formula & symmetry & case & functional & remark & surface energy [J m⁻²] \\
\hline
(010)-oriented BaCaCdAs2 surface & Cmc21 & d_slab = 8.8 Å & HSE06 & - & 0.65 \\
(101)-oriented VMo surface & P4/nmm & d_slab = 10.9 Å & HSE06 & doubtful: it includes the strain energy of another functional's geometry & 3.16 \\
LaAu4AgGa2 & R-3m & (11-20) surface, 11.1 Å film & PET-OMAD-S (machine-learned potential) & - & 0.82 \\
InAl2BAs4 & R3m & (11-20) surface, 5.9 Å film & LDA & doubtful: it includes the strain energy of another functional's geometry & 0.60 \\
YGa3Al2 & P-3m1 & (11-20) surface, 4.5 Å film & r²SCAN+SOC & doubtful: it includes the strain energy of another functional's geometry & 0.95 \\
(110)-oriented CaYAuAg surface & F-43m & d_slab = 10.1 Å & PBEsol & - & 0.89 \\
(100)-oriented TiVO4 surface & Pmma & d_slab = 7.6 Å & SevenNet-0 (machine-learned potential) & - & 0.53 \\
(010)-oriented Ga2AlAsTe3 surface & Cm & d_slab = 8.2 Å & PET-OMat-S (machine-learned potential) & - & 0.27 \\
NiSb2O6 & P42/mnm & (100) surface, 4.7 Å film & PBEsol & - & 1.27 \\
BaCaO2 & Pnma & (010) surface, 7.3 Å film & MACE-MPA-0 (machine-learned potential) & - & 0.80 \\
(100)-oriented PdNiAu6 surface & I4/mmm & d_slab = 8.1 Å & r2SCAN & - & 1.24 \\
LaYSc2O6 & Pmn21 & (110) surface, 9.3 Å film & MACE-MPA-0 (machine-learned potential) & - & 1.68 \\
(110)-oriented Y4NbN5 surface & I4 & d_slab = 15.8 Å & HSE06 & doubtful: it includes the strain energy of another functional's geometry & 1.74 \\
(010)-oriented HgZn3STe3 surface & Amm2 & d_slab = 12.7 Å & r2SCAN & - & 0.34 \\
(010)-oriented La2PdNiCu surface & P21/m & d_slab = 14.5 Å & HSE06 & doubtful: it includes the strain energy of another functional's geometry & 1.06 \\
(11-20)-oriented CuGePSe surface & R3m & d_slab = 9.6 Å & r²SCAN+SOC & doubtful: it includes the strain energy of another functional's geometry & 0.58 \\